Computed values

compound, symmetry, functional, average net Bader charge per Co atom [e], average net Bader charge per Mn atom [e], average net Bader charge per O atom [e]
cobalt manganese oxide CoMn3O8, #166, r²SCAN+U+rVV10, 1.68, 2.00, -0.96